Computed values

formula & case & functional & remark & result \\
\hline
4-layer stack of BN in Ab Ca Ac Ca stacking & stacking listed bottom to top, anions in uppercase & optB86b-vdW & not checked against measurements & interplanar spacing across the van der Waals gap between layers 1 and 2 from the bottom 3.255 angstrom; interplanar spacing across the van der Waals gap between layers 2 and 3 from the bottom 3.260 angstrom; interplanar spacing across the van der Waals gap between layers 3 and 4 from the bottom 3.271 angstrom \\
gas-phase oxidative addition CoCp(CO) + N2H4 → Co(NH2)2Cp(CO) & - & ωB97X-D3(BJ) & - & charge on the cobalt centre in the product by Hirshfeld partitioning 0.16 e \\
pristine surface of amorphous InGaZnO4 & surface O atom (bonded to Ga, and to Si of the adsorbate; 0.3 Å above the adsorbate-free surface's top heavy atom) beside reacted SiH(NMe2)3 (split into C6H18N3Si (on O and Zn) and H (on Ga)), θ = 0.86 nm⁻² & PBEsol ΔSCF on r2SCAN+rVV10 geometries & its lab check passed, but had no case like this; one small patch, and a learned potential made the glass; other products may be lower & O 1s binding energy (referenced to the vacuum level of the adsorbate-free surface, calibrated to one measured line) 536.94 eV; O 1s BE shift from the substrate signal 0.85 eV \\
anatase titania & Gd substituting for Ti (GdTi) & r²SCAN & - & net atomic charge of Gd from Bader analysis, defect charge state -1 2.18 e \\